Calculated properties

| compound | case | functional | remark | shortest O-Cu contact [angstrom] | Q_Bader of solute O [e] | segregation-induced normal expansion of the grain boundary, relative to the undecorated boundary [angstrom] |
|---|---|---|---|---|---|---|
| O at the Σ27 (115)[1-10] symmetric tilt grain boundary in fcc Cu | interstitial solute, 1.0×10¹⁴ atoms/cm² | DFT (r2SCAN) | may depend on the cell's size | 1.95 | -1.13 | 0.08 |